- 4H-CSi, Ga-F pair (Ga_Si–F_i), 4H polytype, charge -1, spin 1/2, on the hexagonal site of Si, about C1 symmetry, nucleus: C with 3 Si at 1.83 to 1.89 Å, with the most spin: r2SCAN on HSE06 geometries (remark: this charge is never the stable one; in a test radical the isotropic part was over 25% off the all-electron value) A_iso(¹³C) 109 MHz, b(¹³C) (where A∥ = a + 2b) 57.9 MHz